Q: What does r2SCAN meta-GGA give for NbNi4Ru [F-43m]?
A: The ε2 at 0.5 eV excluding the intraband (Drude) term is 133, the ε2 at 0.75 eV excluding the intraband (Drude) term is 94, the ε2 at 1 eV excluding the intraband (Drude) term is 53, the ε2 at 1.25 eV excluding the intraband (Drude) term is 43, the ε2 at 1.5 eV excluding the intraband (Drude) term is 38 and the ε2 at 2 eV excluding the intraband (Drude) term is 33.

Q: What does r2SCAN meta-GGA give for trigonal Zn4Ga7Al [P-3m1]?
A: The partial DOS of Zn 3d states at EF per eV and Zn atom is 0.011, the partial DOS of Ga 4s states at EF per eV and Ga atom is 0.10, the partial DOS of Ga 4p states at EF per eV and Ga atom is 0.28 and the partial DOS of Al 3p states at EF per eV and Al atom is 0.19.

Task: estimate the r2SCAN+U+rVV10 result for triclinic C8H16CoO12 [P-1].
Answer: a-axis electron effective mass 1.8 m0 and effective mass of electrons normal to the (010) plane 4.3 m0

Task: estimate the r2SCAN+U result for tetragonal EuRh2Si2 [I4/mmm].
Answer: mean atomic spin moment of europium including its induced spin density 7.1 μ_B

Q: What does r2SCAN + spin-orbit coupling give for double perovskite Ba2MgWO6?
A: The hole-band spin splitting is 0.00 meV, the linear spin-splitting coefficient for holes is 0.00 eV Å, the conduction-band spin splitting Δc is 0.00 meV and the spin-splitting strength α in the conduction band is 0.00 eV Å.

Task: estimate the r2SCAN+U shifted to the HSE06 gap result for tetragonal FeAs2O4 [P42/mbc].
Answer: E_onset (direct absorption, α = 1/μm) 3.33 eV, calculated absorption onset relative to the band gap 0.50 eV, E_onset (direct absorption, α = 10/μm) 4.54 eV, direct-transition absorption coefficient α(589 nm) 0.00 per μm and theoretical maximum power conversion efficiency of a 0.5 μm thick solar cell from direct absorption 3.3 %

Task: estimate the r2SCAN + spin-orbit coupling result for trigonal Cs2ThBr6 [P-3m1].
Answer: hole-band spin splitting 0.00 meV, linear spin-splitting coefficient for holes 0.00 eV Å, conduction-band spin splitting Δc 0.00 meV and spin-splitting strength α in the conduction band 0.00 eV Å

Q: What does r2SCAN meta-GGA give for SrRuO3 [Cmmm]?
A: The magnitude of CQ(Ru) is 211 MHz and the highest pure quadrupole resonance frequency of ruthenium is 63.3 MHz.

Task: estimate the r2SCAN meta-GGA result for tetragonal La5Ni2As [I4/mcm].
Answer: partial DOS of La 5d states at EF per eV and La atom 1.08, partial DOS of La 4f states at EF per eV and La atom 0.11, partial DOS of Ni 3d states at EF per eV and Ni atom 0.47, partial DOS of As 4s states at EF per eV and As atom 0.031 and partial DOS of As 4p states at EF per eV and As atom 0.16

Q: What does r2SCAN meta-GGA give for monoclinic La3Mg2Pd4 [C2/m]?
A: The ΔEf is -0.71 eV per atom.

Task: estimate the r2SCAN meta-GGA result for Mn2Cu3Au4 [C2/m].
Answer: magnitude of ms(Mn) with SOC 4.13 μ_B and spin contribution to the total magnetic moment with SOC 8.65 μB per formula unit

Q: What does r2SCAN meta-GGA give for tetragonal BaYIn [P4/nmm]?
A: The largest sphere-integrated spin magnetic moment is 0.28 μ_B.